formula & space group & theory & remark & excess enthalpy over a mechanical mixture of Pna21 ZnSiN2 and Pna21 ZnGeN2 [meV/atom] \\
\hline
Zn4SiGe3N8 & P1 & HSE12s & doubtful: it includes the strain energy of another functional's geometry & 3.716 \\